| Crystal | Space group | Case | Functional | Mean interatomic distance between molybdenum and its 12 nearest neighbouring atoms [Å] | Mean interatomic distance between tungsten and its 12 nearest neighbouring atoms [Å] |
|---|---|---|---|---|---|
| monoclinic IrMoPt5W | Cm | (2+2) SL | DFT-r2SCAN | 2.771 | 2.766 |